First-principles data

Formula	Case	Theory	Remark	Result
elementary step CH₃N(CH₂)CH₃* → CH₃N(CH₂)CH₂* + H* on the Al/Cu-terminated θ-CuAl₂(101) surface	-	harmonic transition-state theory on optB88-vdW//rev-vdW-DF2	the same calculation in rev-vdW-DF2 missed its lab check on barriers	log10(kf/s⁻¹) at 200 °C 3.1; log10(kf/s⁻¹) at 300 °C 5.0; log10(kf/s⁻¹) at 400 °C 6.4; base-10 logarithm of the per-site reverse rate constant in s⁻¹ at 300 °C and unit coverages 8.3
dissociation of adsorbed CH₂NH₂ into adsorbed CH₂NH and H on the Al/Ru-terminated RuAl(110) surface	-	harmonic transition-state theory on rev-vdW-DF2	this method missed its lab check on barriers	log10(kf/s⁻¹) at 200 °C 5.0; log10(kf/s⁻¹) at 300 °C 6.5; log10(kf/s⁻¹) at 400 °C 7.6; base-10 logarithm of the per-site reverse rate constant in s⁻¹ at 300 °C and unit coverages 1.3
the reaction MoH2Cp2* + H* → MoH2(Cp)* + CpH* on Si-terminated Mo5Si3(110)	-	harmonic transition-state theory on optB88-vdW//rev-vdW-DF2	the same calculation in rev-vdW-DF2 missed its lab check on barriers; the path may rise further; only an estimate, as no saddle converged	log10 of the site-normalized forward rate constant in s⁻¹ at unit coverages, 200 °C 0.1; log10 of the site-normalized forward rate constant in s⁻¹ at unit coverages, 300 °C 2.6; log10 of the site-normalized forward rate constant in s⁻¹ at unit coverages, 400 °C 4.4; base-10 logarithm of the per-site reverse rate constant in s⁻¹ at 300 °C and unit coverages -10.7
the reaction Rh(EtCp)(cod)* → Rh(cyclo[CH2CH2CHCHCH2CHCHCH])(EtCp)* + H* on Rh(111) precovered with 10.2 H per nm²	1.57 nm² cell, cod: 1,5-cyclooctadiene	harmonic transition-state theory on optB88-vdW//rev-vdW-DF2	the same calculation in rev-vdW-DF2 missed its lab check on clean surfaces' barriers; may be too fast, as any rise to the separated fragments isn't counted	log10(kf/s⁻¹) at 200 °C 7.9; log10(kf/s⁻¹) at 300 °C 8.7; log10(kf/s⁻¹) at 400 °C 9.3
surface reaction H₂O* → OH* + H* over Ru(0001) at a chd coverage of 1.9 per nm²	1.59 nm² cell, chd: 1,3-cyclohexadiene	harmonic transition-state theory on r²SCAN+rVV10//rev-vdW-DF2	the same calculation in rev-vdW-DF2 missed its lab check on clean surfaces' barriers	log10(kf/s⁻¹) at 200 °C 7.8; log10(kf/s⁻¹) at 300 °C 8.7; log10(kf/s⁻¹) at 400 °C 9.3; base-10 logarithm of the per-site reverse rate constant in s⁻¹ at 300 °C and unit coverages 2.7
dissociation of adsorbed Si₃H₈ into adsorbed SiH₃SiHSiH₃ and H on Co/Si-terminated CoSi(100) with 8.5 preadsorbed Cl atoms per nm²	surface cell area 1.17 nm²	harmonic transition-state theory on optB88-vdW//rev-vdW-DF2	the same calculation in rev-vdW-DF2 missed its lab check on clean surfaces' barriers; the surface itself rearranges; it may split as it lands; the layer rearranges into a higher form than its reference, and a lower one may exist; the barrier may be too low, as DFT didn't follow the whole path	log10(kf/s⁻¹) at 200 °C -7.9; log10(kf/s⁻¹) at 300 °C -4.7; log10(kf/s⁻¹) at 400 °C -2.5
the reaction MoCp(CO)2(NO)* → Mo(cyclo[CCHCHCHCH])(CO)2(NO)* + H* on Mo(321) precovered with 1.8 (Cp) per nm²	1.67 nm² cell	harmonic transition-state theory on optB88-vdW//rev-vdW-DF2	the same calculation in rev-vdW-DF2 missed its lab check on clean surfaces' barriers; an adsorbed state may be short-lived; may be too fast, as any rise to the separated fragments isn't counted	log10(kf/s⁻¹) at 200 °C 3.6; log10(kf/s⁻¹) at 300 °C 5.2; log10(kf/s⁻¹) at 400 °C 6.4
dissociation of adsorbed SiH₃CH₃ into adsorbed CH₃ and SiH₃ on Ni/Si-terminated NiSi(010) (lattice parameters b < a < c)	-	harmonic transition-state theory on r²SCAN+rVV10//rev-vdW-DF2	the same calculation in rev-vdW-DF2 missed its lab check on barriers	log10(kf/s⁻¹) at 200 °C 4.1; log10(kf/s⁻¹) at 300 °C 5.5; log10(kf/s⁻¹) at 400 °C 6.5; log10 of the probability of reaction per surface impingement from the gas at 300 °C -1.9